DFT results

1. zinc blende InP in F-43m, Au-on-In substitution (Au_{In}), charge +1, spin 3/2, about Td symmetry, nucleus: P with 1 Au at 2.45 Å and 3 In at 2.58 Å, 2.45 Å from the atom with the most spin, mean of 4 alike: HSE06 (remark: the ground state is unsure; the isotropic part lacks core polarization) principal ³¹P hyperfine value (smallest in size) 24.4 MHz, principal ³¹P hyperfine value (middle in size) 24.4 MHz, principal ³¹P hyperfine value (largest in size) 114 MHz